DFT results

When a Be–Mn defect pair (Be_Ga–Mn_Ga) in gallium mononitride (charge -1, spin 2, about Cs symmetry, nucleus: N with 1 Be at 1.83 Å, 1 Mn at 1.92 Å and 2 Ga at 1.97 Å, 1.92 Å from the atom with the most spin) is calculated with DD-PBE0 on HSE06 geometries (remark: the sign means little, as η is near 1), the ¹⁴N NQCC is -1.47 MHz.